Calculated properties

Within DFT-r2SCAN, a Mg atom occupying a La lattice site (MgLa) in hexagonal La2O3 is found to have a distance from the Mg atom to its nearest neighbour, O (charge +1) of 1.97 Å, a displacement of the Mg atom from the lattice site (charge +1) of 0.51 Å, a distance from the Mg atom to its nearest neighbour, O (charge -1) of 2.01 Å and a displacement of the Mg atom from the lattice site (charge -1) of 0.66 Å.